Calculated properties

Be$_3$AlN$_3$ (P$\bar{3}$1m) by r2SCAN -> density ρ 3.13 g cm⁻³, signed distance to the hull of all other phases (positive above) 177 meV/atom, cohesive energy of the solid 5.34 eV per atom
Lu6Hf3N10 (C2/m) by r2SCAN -> density ρ 11.31 g cm⁻³, cohesive energy of the solid 6.87 eV per atom
lanthanum cobaltite (LaCoO$_3$) (P2$_1$/m) by r2SCAN+U -> density ρ 6.38 g cm⁻³, signed distance to the hull of all other phases (positive above) 43 meV/atom [experiment: LaCoO3 (R-3c): density = 7280 kg/m³ (298 K, from lattice constants)]
Ag$_2$ZrSiO$_5$ (Pnma), without spin polarization by r2SCAN -> density ρ 6.00 g cm⁻³, cohesive energy of the solid 5.63 eV per atom
AuTi2N (P63/mmc) by r2SCAN -> density ρ 9.55 g cm⁻³, signed distance to the hull of all other phases (positive above) 38 meV/atom, cohesive energy of the solid 5.62 eV per atom, D(E$_F$) 0.37 per eV per atom
NaTiVO$_4$ (Pnma) by r2SCAN -> density ρ 4.28 g cm⁻³, signed distance to the hull of all other phases (positive above) -7 meV/atom, cohesive energy of the solid 5.94 eV per atom
MnFeGe (Pnma) by r2SCAN -> density ρ 7.62 g cm⁻³, signed distance to the hull of all other phases (positive above) -11 meV/atom, cohesive energy of the solid 4.08 eV per atom, D(E$_F$) 0.31 per eV per atom
Ni$_5$InTe$_2$ (I4/mmm) by r2SCAN -> density ρ 7.79 g cm⁻³, signed distance to the hull of all other phases (positive above) 1 meV/atom, cohesive energy of the solid 3.95 eV per atom, D(E$_F$) 0.37 per eV per atom
Ca$_3$PbS$_4$ (P2$_1$/m) by r2SCAN -> density ρ 3.93 g cm⁻³, signed distance to the hull of all other phases (positive above) 15 meV/atom
NbCu$_4$In$_5$ (P4/mmm) by r2SCAN -> density ρ 8.39 g cm⁻³, signed distance to the hull of all other phases (positive above) 110 meV/atom, cohesive energy of the solid 3.37 eV per atom, D(E$_F$) 0.32 per eV per atom
Hf$_6$Pd$_{16}$Al$_7$ (Fm$\bar{3}$m) by LDA -> density ρ 11.13 g cm⁻³, signed distance to the hull of all other phases (positive above) 10 meV/atom, D(E$_F$) 0.48 per eV per atom
RbScO$_2$ (P6$_3$/mmc) by r2SCAN -> density ρ 4.61 g cm⁻³, signed distance to the hull of all other phases (positive above) -27 meV/atom, cohesive energy of the solid 5.55 eV per atom